## rhombohedral ScAl(BO₃)₂ in R3̄, #148
r2SCAN results
E_form: -3.12 eV atom⁻¹

## monoclinic Mg₂Mn₅O₁₂ in P2/m, #10
r2SCAN+U results
E_form: -2.06 eV atom⁻¹

## antifluorite Na₂S in Fm3̄m, #225
r2SCANh results
E_form: -1.29 eV atom⁻¹
experiment: formation enthalpy -373.2 kJ/mol (298 K)

## Rb5K2Te3 in Cmcm
r2SCAN+rVV10 results
E_form: -1.05 eV atom⁻¹